Computed values

When tetragonal calcium manganese antimonide CaMnSb2 in I4/mmm, tetragonal is calculated with LDA (remark: not the ground state; doubtful: it includes the strain energy of another functional's geometry), the formation enthalpy is -0.31 eV per atom.
When hexagonal tantalum niobium carbide TaNb5C6 in P-6, hexagonal ((0001) plane strained biaxially by +2%, remaining dimensions unchanged) is calculated with PBE, the density of electronic states g(E) within roughly 0.4 eV on either side of the Fermi level is 0.543 states/eV per atom.
We ran PW91 on orthorhombic Al4PSb3 in Pmm2, orthorhombic (biaxial ε∥ = +2%, (001) plane) and found that its calculated Eg is 0.67 eV.
When CuPt-ordered InGaSb2 in R3m, rhombohedral is calculated with PET-MAD-S 1.6 (machine-learned potential), the mean atomic volume is 32.0 Å^3/atom.
When tetragonal Pb2CO3Br2 in P4/mbm, tetragonal (under an applied pressure of 7.5 GPa) is calculated with PBEsol, the electron band mass is 0.51 mₑ.
When trigonal GaAlBP3 in P3m1, trigonal is calculated with PET-MAD-S 1.6 (machine-learned potential) (remark: without LO-TO splitting), the maximum zone-center phonon frequency (no LO-TO splitting) is 708 cm^-1.
When InS in P63/mmc (started as NiAs type) is calculated with PET-OMat-S (machine-learned potential) (remark: doubtful: it includes the strain energy of another functional's geometry), the formation enthalpy is -0.34 eV per atom. Experiment gives InS (Pnnm) a formation enthalpy of -133.9 kJ/mol (298 K).
When cubic Al4AsP3 in P-43m, cubic (biaxial ε∥ = +1.5%, (111) plane) is calculated with GFN1-xTB (tight binding), the softest optical mode frequency at q = 0 (negative if unstable) is 100.6 cm^-1.
When orthorhombic MnFeCoNi5 intermetallic in Pmm2, orthorhombic is calculated with r2SCAN, the density of electronic states g(E) within roughly 0.2 eV on either side of the Fermi level is 0.442 states/eV per atom, the spin polarization around the Fermi energy is -34.31 % and the maximum site-projected spin moment is 3.511 Bohr magnetons.
We ran PBE on cubic Mo6IrAu intermetallic in Pm-3, cubic and found that its mean atomic volume is 15.8 Å^3/atom.
We ran PBE+U on cubic calcium chromium nickel oxide CaCr3Ni4O12 in Im-3, cubic and found that its formation enthalpy is -1.56 eV per atom.
When tetragonal zirconium hafnium oxide Zr3HfO8 in I-42m, tetragonal (lattice parameters set to Zr3GeO8 values) is calculated with PBE (remark: doubtful), the mean distance between the hafnium site and the 4 closest atoms is 2.052 Å.